Calculated properties

FeCu4S4 in I-42m, tetragonal | DFT (PBEsol) | C13 77.88 GPa | C33 127.7 GPa | C44 38.54 GPa | maximum spin magnetic moment on a single atom 2.898 μB | Poisson's ratio (Voigt–Reuss–Hill average) 0.334 | speed of sound (longitudinal, polycrystalline) 5.305 km/s
Ti2Pt in I4/mmm, tetragonal | DFT (PBEsol) | C13 136.7 GPa | C33 237.3 GPa | C44 104.1 GPa | polarization-averaged intraband plasma energy 5.016 eV | bare in-plane plasma frequency ωp,ab 5.383 eV | Drude plasma energy ħω_p along the c axis 4.184 eV
LaY2Cu in P4/mmm, tetragonal | DFT (PBEsol) | C13 34.29 GPa | C33 55.24 GPa | C44 32.14 GPa | polarization-averaged intraband plasma energy 4.050 eV | bare in-plane plasma frequency ωp,ab 4.379 eV | Drude plasma energy ħω_p along the c axis 3.294 eV
Na3Ag3Sb2 in R-3m, rhombohedral | vdW-DF2 | C13 14.53 GPa | C33 35.17 GPa | C44 8.38 GPa | Poisson's ratio (Voigt–Reuss–Hill average) 0.350 | speed of sound (longitudinal, polycrystalline) 2.686 km/s | shear sound speed (polycrystalline) 1.291 km/s
Y2CuGa in P4/mmm | DFT (PBEsol) | C13 56.87 GPa | C33 116.8 GPa | C44 45.18 GPa | polarization-averaged intraband plasma energy 3.673 eV | bare in-plane plasma frequency ωp,ab 3.586 eV | Drude plasma energy ħω_p along the c axis 3.840 eV
SnSiO3 in R-3, rhombohedral | DFT (PBEsol) | C13 7.74 GPa | C33 23.34 GPa | C44 18.47 GPa | Poisson's ratio (Voigt–Reuss–Hill average) 0.183 | speed of sound (longitudinal, polycrystalline) 4.610 km/s | shear sound speed (polycrystalline) 2.873 km/s
BaCuZnIn in R3m, rhombohedral | DFT (PBEsol) | C13 24.36 GPa | C33 69.58 GPa | C44 11.25 GPa | polarization-averaged intraband plasma energy 4.603 eV | bare in-plane plasma frequency ωp,ab 5.169 eV | Drude plasma energy ħω_p along the c axis 3.180 eV
GaAlS2 in P-6m2 | DFT-LDA | C13 10.54 GPa | C33 33.89 GPa | C44 9.93 GPa | Poisson's ratio (Voigt–Reuss–Hill average) 0.241
KTlO2 in P-3m1 | DFT (PBEsol) | C13 27.69 GPa | C33 172.1 GPa | C44 16.58 GPa | Poisson's ratio (Voigt–Reuss–Hill average) 0.332 | speed of sound (longitudinal, polycrystalline) 4.022 km/s | shear sound speed (polycrystalline) 2.017 km/s
Mo2Zn in P-3m1, trigonal | HSE06 hybrid DFT | C13 121.4 GPa | C33 383.4 GPa | C44 71.31 GPa | Poisson's ratio (Voigt–Reuss–Hill average) 0.331 | speed of sound (longitudinal, polycrystalline) 5.881 km/s | shear sound speed (polycrystalline) 2.956 km/s
BaIr2Ni in R-3m, rhombohedral | DFT (PBEsol) | C13 17.57 GPa | C33 156.7 GPa | C44 10.21 GPa | Poisson's ratio (Voigt–Reuss–Hill average) 0.325
LiScO2 in I-42d | DFT (PBEsol) | C13 67.81 GPa | C33 133.3 GPa | C44 43.90 GPa | Poisson's ratio (Voigt–Reuss–Hill average) 0.359
CdZn4S4Se in I-4m2, tetragonal | DFT (PBEsol) | C13 60.49 GPa | C33 97.47 GPa | C44 39.33 GPa | Poisson's ratio (Voigt–Reuss–Hill average) 0.324 | speed of sound (longitudinal, polycrystalline) 4.885 km/s | shear sound speed (polycrystalline) 2.495 km/s
InGa3Al3N7 in R3m, rhombohedral | DFT (PBEsol) | C13 87.12 GPa | C33 393.1 GPa | C44 79.32 GPa | Poisson's ratio (Voigt–Reuss–Hill average) 0.276 | hardness (Vickers, empirical estimate) 14.53 GPa | speed of sound (longitudinal, polycrystalline) 7.753 km/s
VMnF6 in R-3, rhombohedral | DFT (PBEsol) (remark: not the ground state) | C13 10.94 GPa | C33 54.57 GPa | C44 26.82 GPa | maximum spin magnetic moment on a single atom 4.219 μB | Poisson's ratio (Voigt–Reuss–Hill average) -0.002 | speed of sound (longitudinal, polycrystalline) 3.450 km/s
Li2BeSiSe4 in I-4, tetragonal | DFT (PBEsol) | C13 37.93 GPa | C33 53.26 GPa | C44 31.47 GPa | Poisson's ratio (Voigt–Reuss–Hill average) 0.303 | speed of sound (longitudinal, polycrystalline) 4.349 km/s | shear sound speed (polycrystalline) 2.314 km/s
InBi in P4/nmm, tetragonal | DFT (PBEsol) (remark: doubtful: it relaxed to a cell whose proportions differ from the given one's by over 8%) | C13 30.65 GPa | C33 44.82 GPa | C44 31.23 GPa | Poisson's ratio (Voigt–Reuss–Hill average) 0.292 | speed of sound (longitudinal, polycrystalline) 2.709 km/s | shear sound speed (polycrystalline) 1.468 km/s
Au2AgSn in I-4m2, tetragonal | DFT (PBEsol) | C13 106.8 GPa | C33 146.2 GPa | C44 20.66 GPa | polarization-averaged intraband plasma energy 6.321 eV | bare in-plane plasma frequency ωp,ab 6.933 eV | Drude plasma energy ħω_p along the c axis 4.871 eV
SrMnAs in P4/nmm, tetragonal | HSE06+D3(BJ) (remark: not the ground state; doubtful: it relaxed to a cell whose proportions differ from the given one's by over 8%) | C13 22.71 GPa | C33 63.70 GPa | C44 35.42 GPa | maximum spin magnetic moment on a single atom 4.258 μB | Poisson's ratio (Voigt–Reuss–Hill average) 0.181 | speed of sound (longitudinal, polycrystalline) 4.328 km/s
K2Li2SeTe in P4mm, tetragonal | DFT (PBEsol) | C13 16.09 GPa | C33 36.64 GPa | C44 12.23 GPa | Poisson's ratio (Voigt–Reuss–Hill average) 0.247 | speed of sound (longitudinal, polycrystalline) 3.696 km/s | shear sound speed (polycrystalline) 2.143 km/s
ScRh2Pt in P4/mmm, tetragonal | BEEF-vdW | C13 140.1 GPa | C33 260.1 GPa | C44 122.6 GPa | Poisson's ratio (Voigt–Reuss–Hill average) 0.278 | speed of sound (longitudinal, polycrystalline) 5.087 km/s | shear sound speed (polycrystalline) 2.820 km/s
PtAg in P-6m2 | DFT (PBEsol) | C13 123.3 GPa | C33 305.9 GPa | C44 37.83 GPa | Poisson's ratio (Voigt–Reuss–Hill average) 0.350 | speed of sound (longitudinal, polycrystalline) 4.216 km/s | shear sound speed (polycrystalline) 2.027 km/s
In5P4As in I-4m2, tetragonal | r2SCAN meta-GGA | C13 51.64 GPa | C33 94.78 GPa | C44 44.47 GPa | Poisson's ratio (Voigt–Reuss–Hill average) 0.284 | hardness (Vickers, empirical estimate) 5.049 GPa | speed of sound (longitudinal, polycrystalline) 4.760 km/s
HgZn7Se8 in P3m1, trigonal | DFT (PBEsol) | C13 39.06 GPa | C33 115.9 GPa | C44 22.48 GPa | Poisson's ratio (Voigt–Reuss–Hill average) 0.317 | speed of sound (longitudinal, polycrystalline) 4.094 km/s | shear sound speed (polycrystalline) 2.118 km/s
CaWS4 in I41/a, tetragonal | DFT (PBEsol) | C13 32.20 GPa | C33 48.78 GPa | C44 11.95 GPa | Poisson's ratio (Voigt–Reuss–Hill average) 0.358 | speed of sound (longitudinal, polycrystalline) 3.779 km/s | shear sound speed (polycrystalline) 1.779 km/s
Mg2ScIn in P4/mmm, tetragonal | HSE06 hybrid DFT | C13 30.35 GPa | C33 92.69 GPa | C44 47.43 GPa | Poisson's ratio (Voigt–Reuss–Hill average) 0.289
Ag3Cu in I4/mmm, tetragonal | DFT (PBEsol) | C13 113.8 GPa | C33 155.3 GPa | C44 54.33 GPa | Poisson's ratio (Voigt–Reuss–Hill average) 0.381
MgScTa in P3m1 | HSE12 | C13 20.84 GPa | C33 198.2 GPa | C44 38.23 GPa | Poisson's ratio (Voigt–Reuss–Hill average) 0.289 | speed of sound (longitudinal, polycrystalline) 4.694 km/s | shear sound speed (polycrystalline) 2.556 km/s
AgAlTe2 in R-3m, rhombohedral | DFT (PBEsol) | C13 53.19 GPa | C33 89.94 GPa | C44 26.41 GPa | polarization-averaged intraband plasma energy 3.804 eV | bare in-plane plasma frequency ωp,ab 3.700 eV | Drude plasma energy ħω_p along the c axis 4.004 eV
CaPbTe2 in P4/mmm, tetragonal | DFT-LDA | C13 10.10 GPa | C33 129.2 GPa | C44 13.36 GPa | Poisson's ratio (Voigt–Reuss–Hill average) 0.272 | speed of sound (longitudinal, polycrystalline) 3.566 km/s | shear sound speed (polycrystalline) 1.995 km/s
NbPt in P4/nmm, tetragonal | HSE06 hybrid DFT | C13 179.8 GPa | C33 380.0 GPa | C44 88.92 GPa | Poisson's ratio (Voigt–Reuss–Hill average) 0.386 | speed of sound (longitudinal, polycrystalline) 4.585 km/s | shear sound speed (polycrystalline) 1.975 km/s
LuRhH6 in R-3m | r2SCAN meta-GGA | C13 48.09 GPa | C33 153.2 GPa | C44 33.07 GPa | Poisson's ratio (Voigt–Reuss–Hill average) 0.269 | speed of sound (longitudinal, polycrystalline) 4.455 km/s | shear sound speed (polycrystalline) 2.506 km/s